Computed values

CHC adsorbed on Ru(10-15) by RPBE//rev-vdW-DF2 (remark: the same calculation in rev-vdW-DF2 missed its lab check) => formation energy ΔE_f with respect to gaseous CH4 and H2 2.06 eV
F on O's site in amorphous InGaZnO4, at an O site originally bonded to Ga at 1.92 Å, Zn at 2.00 Å, Ga at 2.11 Å, In at 2.25 Å, Fermi level at the conduction band minimum, against ½F2 and ½O2 by HSE06 (relaxed in HSE06) (remark: a learned potential made the glass; not checked against measurements; one site in one model) => formation energy of the defect in the +1 charge state -0.86 eV, formation energy of the defect in the -1 charge state 0.53 eV
AlH3Br adsorbed on the Mo (110) facet by RPBE//rev-vdW-DF2 (remark: the same calculation in rev-vdW-DF2 missed its lab check; a bond is so stretched that an adsorbate may be little more than its pieces; some starts fell apart, so it may be short-lived) => formation energy, ΔE_form, using solid Al, HBr gas and H2 gas as references -2.92 eV
CH3CO adsorbed on the Rh (111) facet by r2SCAN+rVV10//rev-vdW-DF2 (remark: the same calculation in rev-vdW-DF2 missed its lab check; the slab's lower magnetic state isn't used) => formation energy relative to CH4(g), H2O(g) and H2(g) 1.54 eV